First-principles data

Calculations on YMg5Au2 [Immm] with DFT (r2SCAN) yield a Bader partial charge averaged over Y sites of 1.70 e, a Bader partial charge averaged over Mg sites of 1.14 e and a Bader partial charge averaged over Au sites of -3.67 e.
With DFT (r2SCAN), we obtain for orthorhombic PtPd3Fe2 [Cmmm, orthorhombic] a shear elastic modulus of 69.9 GPa, a Young's modulus E of 187 GPa, a Poisson coefficient of 0.34, a theoretical density of 12.2 g/cm3, a B of 193 GPa and an A^U of 0.70.
With hybrid DFT (HSE06), we obtain for hexagonal CaKBO3 [P63/mmc, hexagonal] a theoretical band-gap energy of 5.2 eV.
Calculations on trechmannite AgAsS2 with DFT (r2SCAN) yield a shear elastic modulus of 13.6 GPa, a Young's modulus E of 35.8 GPa, a Poisson coefficient of 0.32, a theoretical density of 4.64 g/cm3, a B of 27.8 GPa and an A^U of 1.5. Experiment gives it a density of 4.77 g/cm³ (trechmannite, synthetic, X-ray density).